Computed values

With PBEsol ΔSCF on r2SCAN+rVV10 geometries, we obtain for a surface Zr atom (bonded to 6 O, and to N of the adsorbate; 1.1 Å below the adsorbate-free surface's top heavy atom) beside the adsorbed product of the step O-H* + Ta(NMe2)5 → O-Ta(NMe2)4* + HNMe2 on ZrO2(001) (monoclinic, hydroxylated, bridging OH at 7.5 nm⁻²) (surface concentration Γ = 0.93 nm⁻²) (remark: its lab check passed, but had no case like this; the product may have lower forms; less sure for a transition metal in a compound) a Zr 3d5/2 BE shift from the substrate signal of -0.02 eV.